Calculated properties

Compound  Case  Method  Remark  Segregation energy from a substitutional site in bulk Ru (negative if bound) [eV]
Pt at the Σ7 (21-30)[0001] symmetric tilt grain boundary in hcp Ru  substituting on the most compressed Ru site, one solute atom per 0.61 nm²  r²SCAN  this method missed its lab check  0.11